First-principles data

Q: What does HSE06 ΔSCF on r2SCAN geometries give for a Zn atom (with a share of the trapped electrons; neighbours O at 1.92, 1.97 and 2.11 Å; nearest metal Zn at 2.38 Å; 1.75 Å from the defect) at an O vacancy (charge 0; the missing O was bonded to 4 Zn; nearest metals Zn at 1.6 Å, Zn at 1.7 Å, Zn at 1.9 Å, Zn at 2.4 Å and Zn at 3.1 Å) in a-Ga-Zn-O (cation ratio Ga:Zn = 1:5) (remark: not checked against measurements; a learned potential made the glass)?
A: The ΔBE(Zn 2p) relative to the Zn mean in the defect-free film is -0.73 eV.

Task: estimate the HSE06 on r2SCAN geometries result for an O atom (bonded to 2 In and 2 Ga; 2.79 Å from the defect) at an O vacancy holding one H (charge +1; as H on metal; the missing O was bonded to 2 In and 1 Zn; nearest metals In at 2.1 Å, Zn at 2.5 Å, Zn at 2.6 Å, In at 2.7 Å and Zn at 3.2 Å) in a-InGaZnO (In:Ga:Zn = 2:1:2) (remark: such values missed their lab check; a learned potential made the glass).
Answer: ¹⁷O quadrupolar coupling constant C_Q 3.01 MHz

Task: estimate the HSE06-D3//r2SCAN+rVV10 result for TaCl5 adsorbed on fluorinated β-Ga2O3(010), with 2.9 terminal F and 8.7 bridging F per nm² (coverage 0.73 per nm², intact) (remark: not checked against measurements; the surface is metastable, as it has a lower form).
Answer: E_slab+ads − E_slab − E_ads,free -2.07 eV

Task: estimate the r2SCAN ΔSCF on r2SCAN+rVV10 geometries result for a Si atom (bonded to N and 3 C) of intact adsorbed SiMe3(NMe2) on Cu2O(111) (clean surface) (0.81 nm⁻² coverage) (remark: its lab check passed, but had no case like this; another termination may be more stable; the surface is metastable, as it has a lower form).
Answer: Si 2p3/2 core ionization energy (relative to the vacuum level of the surface with no adsorbate, calibrated using one experimental peak) 106.31 eV

Q: What does r2SCAN give for an O atom (bonded to 4 In; to 3 In without the defect; 3.03 Å from the defect) at an O vacancy (charge +2; the missing O was bonded to 3 In; nearest metals In at 1.9 Å, In at 2.0 Å, In at 2.2 Å, In at 3.7 Å and In at 3.9 Å) in a-In-Zn-O (cation ratio In:Zn = 5:1) (remark: not checked against measurements; a learned potential made the glass; without the cell's charged background, about 0.2 eV higher per unit of positive charge; with the core hole its sign may differ)?
A: The initial-state O 1s core-level binding energy shift relative to the O average in the defect-free film is 0.56 eV and the O 1s binding energy shift in the initial-state approximation, relative to the same atom without the defect is 0.57 eV.

Task: estimate the PBEsol result for an isolated Fe atom on the clean (10-10) surface of wurtzite-phase ZnO (without surface reaction) (remark: the same calculation in r2SCAN+rVV10 missed its lab check).
Answer: −E_ads, relative to the free atom (positive for stable adsorption) 2.56 eV

Task: estimate the r2SCAN result for Pd on Al's site in YAl3N4 [Cm] (an ordered alloy, on the 2a site with 4 N neighbours at a mean 1.95 Å).
Answer: minimum Pd–N interatomic distance in charge state -2 2.15 Å, Pd dopant offset from the lattice site at q = -2 0.59 Å, minimum Pd–N interatomic distance in charge state -3 2.14 Å and Pd dopant offset from the lattice site at q = -3 0.80 Å

Q: What does r2SCAN ΔSCF on HSE06 geometries give for a Si atom (bonded to 2 O at 1.60 to 1.61 Å, 1 N at 1.84 Å and 1 Si at 2.48 Å; 1.5 Å from the defect's centre; 0.9 Å into the amorphous SiO2 from the interface) at an O vacancy (charge 0; 1.4 Å into the amorphous SiO2 from the interface) in a stack of SiO2/GaN(1-100) interface (remark: atoms' shifts narrowly missed their lab check; one small model of the interface; the frozen core made Si's shifts 12% too large in test molecules)?
A: The core-level shift (CLS) of Si 2p from its mean binding energy inside the pristine (defect-free) amorphous SiO2 is -1.50 eV.

Q: What does r2SCAN+rVV10//rev-vdW-DF2 give for atomic H adsorbed on Si-terminated tetragonal WSi2(112) precovered with 7.2 F per nm² (1.24 nm² cell) (remark: the same calculation in rev-vdW-DF2 missed its lab check on clean surfaces; the surface itself rearranges; may include a further rebuilding of the surface)?
A: The ΔE_form, H2(g) reference is -0.39 eV and the change in adsorption energy relative to the clean surface (positive = weaker binding) is 0.30 eV.

Task: estimate the B2GP-PLYP-D3(BJ)//ωB97X-D3(BJ) result for the gas-phase dissociative ionization e⁻ + NbF5(NMe3) → NbF4(NMe3) + F⁺ + 2 e⁻ (remark: not checked against measurements).
Answer: reaction threshold energy from thermochemistry at 0 K 22.76 eV

Q: What does HSE06 give for a Si vacancy near the interface of SiO2 on the (11-20) face of 4H-SiC (4H-SiC side of interface 1, depth 6.8 Å, site with 4 C neighbors) (remark: one site in one model; this method missed its lab check)?
A: The ε_vert(-1 → -2) − E_VBM of 4H-SiC is 2.90 eV, the E_relax after vertical transition (-1 → -2) is 0.39 eV, the ε_vert(-2 → -1) − E_VBM of 4H-SiC is 2.15 eV, the E_relax after vertical transition (-2 → -1) is 0.36 eV and the mass-weighted structural difference between the equilibrium geometries in charge states -1 and -2 is 0.9 amu^½ Å.

Q: What does r2SCAN-D4//ωB97X-D3(BJ) give for the gas-phase reaction Ru(C2H5)Cp(CO)2 + Si(NH2)(OSiH3)3 → Ru(NHSi(OSiH3)3)Cp(CO)2 + C2H6 (second reactant: a molecular model of an amino group on oxide; surface modeled: silicon oxynitride) (remark: not checked against measurements)?
A: The relative enthalpy ΔH of the singlet TS in step 2 of 3 at 298 K (separated reactants as zero) is 83.0 kJ/mol.